Computed values

With HSE06 on r²SCAN geometries, we obtain for C in Fd-3m (in compression along [110], other stresses relaxed) (remark: not checked against measurements) an ideal compressive strength (estimated at r2SCAN's peak strain) of 537.3 GPa.

Calculations on gaseous Sb2 (name: diantimony) with ωB97M-V//ωB97X-D3(BJ) (remark: not checked against measurements; spin-contaminated) yield an anion vertical detachment energy of 1.42 eV.

Calculations on a surface Pd atom (bonded to 9 Pd, and to Si of the adsorbate; 0.1 Å above the adsorbate-free surface's top heavy atom) beside the adsorbed product of the step SiMe3(NMe2) → SiMe3* + NMe2* on bare Pd(111) (coverage 0.95 per nm²) with PBEsol ΔSCF on r²SCAN+rVV10 geometries (remark: its lab check passed, but had no case like this; the product may have lower forms) yield a core-level Pd 3d5/2 binding energy (from the Fermi level, calibrated to one measured line) of 335.79 eV and a core-level Pd 3d5/2 binding-energy shift (relative to the substrate's own line) of 0.71 eV.

With r²SCAN, we obtain for Sn on Ga's site with added F near the interface of amorphous Al2O3 on amorphous InGaZnO4 (6.9 Å into the amorphous InGaZnO4 from interface 1) (remark: one site in one model; includes a wider rearrangement of the stack; not checked against measurements) a binding energy (positive if bound) relative to a free F atom (Fermi level at the VBM of amorphous InGaZnO4) of 2.33 eV, a binding energy (positive if bound) relative to a free F atom (Fermi level at mid-gap of amorphous InGaZnO4) of 3.09 eV and a binding energy (positive if bound) relative to a free F atom (Fermi level at the CBM of amorphous InGaZnO4) of 3.84 eV.

Calculations on gaseous TiCp(NH2)2 (name: diamido(cyclopentadienyl)titanium) with ωB97M-V without VV10//ωB97X-D3(BJ) (remark: not checked against measurements) yield a mean static electronic polarizability of 15.6 Å³.

Calculations on the pre-reaction complex of the gas-phase protolysis SnCl2 + CH3OH → Sn(CH3O)Cl + HCl (total electron spin 0) with PBE0-D3(BJ)//ωB97X-D3(BJ) (remark: not checked against measurements) yield an enthalpy at 298 K relative to the separated reactants of -70.5 kJ/mol.

Calculations on a nearest-neighbor B_Si–C_i pair in 4H-carborundum (4H polytype, charge 0, Cs symmetry, local vibrational mode: the 4th highest of 5, mostly of atoms other than the defect's C and B, in a phonon gap) with r²SCAN (remark: its lab check passed, but had no case like this) yield a harmonic wavenumber of 718 cm-1 and a harmonic wavenumber (¹³C in place of ¹²C at a C 1.52 Å from the defect's C) of 703 cm-1.

With r²SCAN, we obtain for interstitial F in amorphous Ga-Zn-O with an Ga/Zn atomic ratio of 5/1 (site of a twofold-coordinated fluoride anion at charge -1, F–Ga distances of 2.08 and 2.13 Å, Fermi energy at the conduction band edge, with respect to ½F2) (remark: a learned potential made the glass; not checked against measurements; one site in one model) a formation energy (charge -1) of -3.89 eV.

Calculations on Al_Ir substitutional defect in amorphous Ir45Ta55 (site average) with PBEsol on r²SCAN geometries (remark: the same calculation in r2SCAN missed its lab check; a learned potential made the glass; only 2 sites gave a value; sites were chosen for an easy hop of the host's atom) yield an activation energy of the vacancy hop relative to Ir's own (barrier difference less binding) of 0.08 eV.

Calculations on RuZn3 in #139 with optB88-vdW//rev-vdW-DF2 (remark: not checked against measurements) yield a formation energy of -0.13 eV/atom.

With harmonic transition-state theory on r²SCAN+rVV10//rev-vdW-DF2, we obtain for Mo(CH2CHCH2)(CO)* → Mo(CO)* + CH2CHCH2* on Mo(110) (remark: the same calculation in rev-vdW-DF2 missed its lab check on barriers) a log10 of the forward rate constant in s⁻¹ (200 °C) of 5.8, a log10 of the forward rate constant in s⁻¹ (300 °C) of 7.0, a log10 of the forward rate constant in s⁻¹ (400 °C) of 7.9 and a log10 of the backward rate constant in s⁻¹ (300 °C, per site at unit coverages) of 9.4.

Calculations on the reaction 1/2 Br2(g) → Br(surface) on NiAl(110) surface carrying 17.3 adsorbed bromine atoms per nm², with no adsorbates beforehand (surface area of 0.92 nm² per cell) with rev-vdW-DF2//r²SCAN+rVV10 (remark: r2SCAN+rVV10 missed its lab check; a rebuilt layer, which a real surface needn't reach) yield a mean reaction energy (from zero up to this coverage) of -1.28 eV and a mean reaction energy (from 13.0 per nm² up to this coverage) of -0.66 eV.

With HSE06 on r²SCAN geometries, we obtain for an O atom (of a hydroxyl; neighbours In at 2.18 Å (which has 6 O), In at 2.23 Å (5 O), In at 2.36 Å (6 O); H at 0.984 Å; 0.98 Å from the defect) at interstitial H (charge +1; as a hydroxyl; nearest metals In at 2.5 Å, In at 2.6 Å, In at 2.9 Å, In at 3.1 Å and In at 3.3 Å) in In2O3 with an amorphous structure (remark: such values missed their lab check; a learned potential made the glass; the structure isn't a minimum in HSE06) a quadrupole coupling C_Q of ¹⁷O of -5.84 MHz and a field-gradient asymmetry η of 0.81.

With RPBE, we obtain for a 6-atom Cu cluster on bare ZrN(100) (unreacted with the surface) (remark: the same calculation in r2SCAN+rVV10 missed its lab check; the flat form isn't level) an energy of the heaped or upright form less the flat-lying form of -0.33 eV.

Calculations on gaseous Zr(NMe2) (name: (dimethylamido)zirconium) with ωB97M-V//ωB97X-D3(BJ) (remark: a ground state's spin is unsure) yield an electronic energy of the quartet relative to the doublet of 0.33 eV.

With B2GP-PLYP-D3(BJ)//ωB97X-D3(BJ), we obtain for the gas-phase dissociative electron attachment e⁻ + AlH2(SiMe3) → AlH2⁻ + SiMe3 (remark: not checked against measurements) a thermochemical threshold energy at 0 K of 1.95 eV.

Calculations on the reaction Ru(EtCp)2 → C14H17Ru* + H* (by C-H scission; Ru(EtCp)2 = bis(ethylcyclopentadienyl)ruthenium) at a full inhibitor layer of methanesulfonic acid (bound by MeSO3H → CH3SO3* + ½ H2; 5.7 per nm²), less one molecule per cell, on clean (0001) facet of Ru (A = 1.57 nm² per cell) with rev-vdW-DF2//r²SCAN+rVV10 (remark: not checked against measurements) yield a transition-state energy (relative to the separated reactants) of 0.94 eV, an activation barrier (from the adsorbed state) of 1.66 eV, a shift of the transition-state energy by the inhibitor (inhibited less uninhibited surface, each at its best site) of 2.78 eV and a reaction energy (from the separated reactants to the adsorbed products) of 0.91 eV.

Calculations on a full inhibitor layer of (dimethylamino)trimethylsilane (bound by SiMe3(NMe2) + H* → SiC3H9* + C2H7N) on amorphous HfO2 with 6.7 OH per nm² (1.19 nm² cell, 2.5 molecules per nm²) with rev-vdW-DF2//r²SCAN+rVV10 (remark: r2SCAN+rVV10 missed its lab check on layers' densities and losses; one patch of a glass that a learned potential made; sensitive to the site) yield a mean reaction energy per molecule of -0.82 eV and a reaction energy of putting back the most weakly held molecule of -0.66 eV.

With r²SCAN with HSE06 band edges, we obtain for interstitial P in Dy2O3 in Ia-3 (with chemical potentials relative to the elements of 0 eV for P) (remark: a lower state may be missing; the guest's 4f shell is frozen; not checked against measurements) a formation energy with Fermi level at valence band top (charge +2) of -2.10 eV, a formation energy with Fermi level at valence band top (charge +1) of 0.60 eV, a formation energy with Fermi level at valence band top (charge 0) of 4.55 eV, a formation energy with Fermi level at valence band top (charge -1) of 7.94 eV, a formation energy with Fermi level at valence band top (charge -2) of 12.22 eV and a formation energy with Fermi level at valence band top (charge -3) of 15.95 eV.

With r²SCAN+rVV10, we obtain for butanal adsorbed on TiN(111), with a full layer of O in the places of the next N, and H on one O in three (coverage 1.08 per nm², intact) (remark: an idealized termination; at best metastable, as a reacted form is lower in r2SCAN+rVV10) a net Bader charge on the adsorbate of 0.02 e and a work function change on adsorption of -0.20 eV.

With a collision-limit estimate on ωB97M-V//PBE0-D3(BJ), we obtain for the gas-phase reaction TiCp2F2 → TiCp2F + F (remark: not checked against measurements) a log10 of an upper bound on the high-pressure rate constant in s⁻¹ (200 °C) of -30.6, a log10 of an upper bound on the high-pressure rate constant in s⁻¹ (300 °C) of -22.1 and a log10 of an upper bound on the high-pressure rate constant in s⁻¹ (400 °C) of -16.2.

Calculations on F on O's site in amorphous In-Ga-Zn oxide (In:Ga:Zn = 3:1:1) (at an O site originally bonded to In at 2.09 Å, In at 2.12 Å, In at 2.15 Å, Fermi level at the conduction band minimum, against ½F2 and ½O2) with r²SCAN (remark: a learned potential made the glass; not checked against measurements; one site in one model) yield a formation energy (charge +1) of -1.86 eV.

With transition-state theory on optB88-vdW//r²SCAN+rVV10, we obtain for the reaction O-H* + Si(nPr)(OMe)3 → O-Si(nPr)(OMe)2* + MeOH (Si(nPr)(OMe)3 = trimethoxy(propyl)silane) on a-Ta2O5 with an OH site density of 4.7 sites/nm² (surface cell area 1.27 nm², p = 10 Pa) (remark: not checked against measurements; one patch of a glass that a learned potential made; other bonds change too; the slab has a lower form) a Arrhenius activation energy of desorption of the gaseous product (250 °C) of 0.72 eV and a log10 of the rate constant of desorption of the gaseous product in s⁻¹ (250 °C) of 9.3.

Calculations on the gas-phase dissociative electron attachment e⁻ + HNEt2 → CH3CH2NHCH2⁻ + CH3 (parent molecule: diethylamine) with ωB97M-V//ωB97X-D3(BJ) (remark: not checked against measurements) yield a thermochemical threshold energy at 0 K of 3.83 eV.

Calculations on TS1 for aqueous H2SO4-assisted Si–O hydrolysis of the SiO2 model cluster Si(OH)3-OSi(OH)3 (3 further explicit waters, etchant at 1 mol/L, its parts already together, associative path; at this point: Si-O forms) with ωB97M-V/SMD//B3LYP-D4 yield a Si-O Wiberg bond order (bond to the leaving group) of 0.68, an intrinsic atomic orbital charge on the central Si of 1.91 e, an intrinsic atomic orbital charge on the leaving O of -1.02 e and a Si-O Wiberg bond order (forming bond) of 0.25.

Calculations on Al-doped rutile TiO2 with 2 Al replacing Ti and 1 O vacancy per 8 formula units (lowest-energy configuration found, (001) film under 0% biaxial strain, space group Cm, ideal rutile axes with a ≤ b, single domain at 0 K and constant strain) with GGA-PBEsol (remark: the same calculation in r2SCAN+rVV10 missed its lab check; r2SCAN+rVV10 missed a lab check of how strain shifts anatase's soft mode; undoped rutile TiO2 comes out much too soft) yield a polarization induced by 1 MV/cm (normal to the film, in the softer sense) of 7.05 μC/cm² and an energy density stored at 1 MV/cm (normal to the film, in the softer sense) of 3.52 J/cm³.

With GGA-PBEsol, we obtain for the band of the Si-H stretch of SiH bonded to two Cl and Ge (one mode per cell) at the reacting site after the step SiH2Cl2(g) → SiHCl2* + H* (at the two atoms of one dimer (bare Ge and bare Ge)) on adsorbate-free Si(001)-(2x1) (in-plane cell area of 2.4 nm²) (remark: not checked against measurements; the product may have lower forms; rough, from few k-points) an infrared intensity (per cell, summed over both in-plane directions) of 160 km/mol.

Calculations on monolayer WSSe (Se-W-S from bottom to top) on monolayer MoSe2 with AbA BcB stacking (atomic planes listed from the bottom, A/B/C for anions, layers strained to share one in-plane unit cell) with rev-vdW-DF2 (remark: not checked against measurements; sensitive to the choice of valence shells) yield an interlayer spacing between the facing atomic planes of 3.203 Å.

Calculations on a free-standing (101) film of 6 cation layers cut from polar orthorhombic (Pca21) ZrO2 (polar axis c, bare) with r²SCAN+rVV10 (remark: not checked against measurements; it may have no barrier to the lower form; only metastable) yield an effective coordination number in cation layer 1 (counted from the polarization's positive face) of 5.2, an effective coordination number in cation layer 2 (counted from the polarization's positive face) of 6.5, an effective coordination number in cation layer 3 (counted from the polarization's positive face) of 6.5, an effective coordination number in cation layer 4 (counted from the polarization's positive face) of 6.5, an effective coordination number in cation layer 5 (counted from the polarization's positive face) of 6.1 and an effective coordination number in cation layer 6 (counted from the polarization's positive face) of 4.8.

With HSE, we obtain for a nearest-neighbor v_Ge–v_Si pair in zinc-blende Si0.5Ge0.5 in #216 (an ordered alloy, charge -2, spin 1, about Cs symmetry, nucleus: Ge with 3 Si at 2.41 to 2.42 Å, with the most spin, mean of 2 alike) (remark: the isotropic part lacks core polarization) a principal ⁷³Ge hyperfine value (smallest in size) of -95.8 MHz, a principal ⁷³Ge hyperfine value (middle in size) of -96.1 MHz and a principal ⁷³Ge hyperfine value (largest in size) of -117 MHz.

Calculations on gaseous ZnH(NiPr2) (name: (diisopropylamido)hydridozinc) with ωB97M-V//ωB97X-D3(BJ) yield a N 2p share of the orbital emptied by vertical ionization of 76 %, a C 2p share of the orbital emptied by vertical ionization of 10 %, a H 1s share of the orbital emptied by vertical ionization of 8 %, a share of the orbital emptied by vertical ionization that lies outside the free atoms' occupied shells of 4 % and a root-mean-square radius of the orbital emptied by vertical ionization of 1.6 Å.

Calculations on SiFI2(ads) → SiFI(ads) + I(ads) on Ni-terminated δ-Ni2Si(100) (axes b < a < c) with harmonic transition-state theory on r²SCAN+rVV10//rev-vdW-DF2 (remark: the same calculation in rev-vdW-DF2 missed its lab check on barriers; an adsorbate has partly split; no saddle, as the path falls straight to the products) yield a log10 of the backward rate constant in s⁻¹ (300 °C, per site at unit coverages) of 4.9.